According to DFT-PBEsol, ZrTiH2 (Pmmm) has a DOS within ~0.4 eV of E<sub>F</sub> of 0.609 states/eV per atom.
At the optB88-vdW level, a Ge substitutional on Al (Ge<sub>Al</sub>) (next to 1 Co) in intermetallic CoAg<sub>3</sub>Al<sub>6</sub> (P3m1) (1 in 18) shows a DOS within ~0.4 eV of E<sub>F</sub> of 0.284 states/eV per atom.